Computed values

Formula, Symmetry, Method, Remark, Result
cubic Eu2 O7 Tc2, #227, r2SCAN meta-GGA, -, nearest-neighbour bond length d(Tc–O) 2.00 angstrom; nearest-neighbour bond length d(Eu–O) 2.24 angstrom
tetragonal Cu3 Nb1 Pd12, #123, r2SCAN meta-GGA, -, volume per atom 14.4 Å3/atom
tetragonal Al4 Co2 Fe1, #139, r2SCAN meta-GGA, -, bulk modulus B_0 133 GPa
hexagonal Pd1 Sb1 Tb1, #194, r2SCAN meta-GGA, -, plasma frequency ω_p 1.83 eV; square root of the mean-square Fermi velocity 2.81 ×10⁵ m/s; ρ·λ 58.3 ×10⁻¹⁶ Ω m²; smallest principal plasma frequency 1.24 eV; largest principal value of ω_p 2.06 eV; product of resistivity and electron mean free path along the most favourable axis 49.9 ×10⁻¹⁶ Ω m²
orthorhombic O2 Ta3, #39, r2SCAN meta-GGA, -, DOS(E_F) (with SOC) 0.05 per eV per atom; atomization energy per atom with SOC 7.31 eV atom⁻¹
tetragonal Ca1 Pu2 Te4, #122, r2SCAN+rVV10, -, VBM-referenced center of mass of the occupied Te 5p partial DOS -2.37 eV
La3Se2S, Immm, r2SCAN+rVV10, -, g(E_F) 0.58 per eV per atom
triclinic K4MnRu4(CO3)8·8H2O, #2, r2SCAN+U+rVV10, -, C45 1.1 GPa; C46 -5.7 GPa; C56 -3.5 GPa
monoclinic C3 Ga3 Mn4 Sc2, #15, r2SCAN meta-GGA, -, bulk resistivity times mean free path along the axis where the product is largest 104 ×10⁻¹⁶ Ω m²; current spin polarisation P 9 %
rhombohedral Ca1 I1 Te1 Tl1, #160, r2SCAN+rVV10 shifted to the HSE06 gap, -, refractive index perpendicular to the c axis at 589 nm 2.64; refractive index along the c axis at 589 nm 2.70
orthorhombic Ge3 La2 Ni1, #69, r2SCAN meta-GGA, -, ε′(633 nm) 5.1; ε″(633 nm) 19
ZrPtCu4, F-43m, r2SCAN meta-GGA, "metallic, and in good metals electrons carry most of the heat", Wiedemann–Franz estimate of κ_e at T = 300 K 35 W/mK; Pugh ratio (K/G) 2.44; longitudinal acoustic velocity 5.06 km/s; transverse speed of sound 2.60 km/s; v_m 2.91 km/s; Debye temperature 365 K; lower limit of lattice thermal conductivity 1.0 W/mK
NdYCl3, C2/m, r2SCAN+rVV10, -, m_e* 1.80 mₑ
orthorhombic As1 Ba1 Cs1 S4, #62, r2SCAN+rVV10, -, electron occupation of the 5p subshell per cesium atom 6.0; VBM-referenced center of mass of the occupied Cs 5p partial DOS -7.48 eV; electron occupation of the 5p subshell per barium atom 6.0; VBM-referenced center of mass of the occupied Ba 5p partial DOS -11.94 eV; electron occupation of the 4s subshell per arsenic atom 1.4; VBM-referenced center of mass of the occupied As 4s partial DOS -12.98 eV
trigonal As3 Sc1 Y2, #164, r2SCAN meta-GGA, -, Y-4d N(E_F) per eV per Y atom 0.098; Sc-3d N(E_F) per eV per Sc atom 0.10; As-4s N(E_F) per eV per As atom 0.00; As-4p N(E_F) per eV per As atom 0.073
orthorhombic Cu1 Ge4 Zr2, #63, r2SCAN meta-GGA, -, C44 89.9 GPa; C55 103 GPa; C66 90.2 GPa